First-principles data

intermetallic BaCoGa [P4/nmm] was studied in r2SCAN+rVV10, where its reflectivity for light of wavelength 450 nm equals 37 %, its reflectivity for light of wavelength 550 nm equals 46 %, its reflectivity for light of wavelength 633 nm equals 44 % and its reflectivity for light of wavelength 650 nm equals 45 %.

Sr2MgCu3As4 (strontium magnesium copper arsenide) [P-4m2] was studied in r2SCAN meta-GGA, where its reflectivity for light of wavelength 450 nm equals 37 %, its reflectivity for light of wavelength 550 nm equals 34 %, its reflectivity for light of wavelength 633 nm equals 29 % and its reflectivity for light of wavelength 650 nm equals 29 %.

Within r2SCAN meta-GGA, Mo3Ru2N (molybdenum ruthenium nitride) [P4132] is found to have a reflectivity for light of wavelength 450 nm of 65 %, a reflectivity for light of wavelength 550 nm of 66 %, a reflectivity for light of wavelength 633 nm of 67 % and a reflectivity for light of wavelength 650 nm of 66 %.

Within r2SCAN meta-GGA, Y3ZnAl2 [P4/mmm] is found to have a reflectivity for light of wavelength 450 nm of 57 %, a reflectivity for light of wavelength 550 nm of 59 %, a reflectivity for light of wavelength 633 nm of 59 % and a reflectivity for light of wavelength 650 nm of 59 %.